First-principles data

bare Cu(100), ordered monolayer of the phosphonic acid C8H19O3P (R-PO(OH)2 → RPO3* + H2, R = octyl), 5.26 molecules per nm², 2 per cell by rev-vdW-DF2 (remark: this kind of calculation missed its lab check) -> d_SAM (top uncoated-surface atom to top adsorbate atom, excl. H) 11.5 angstrom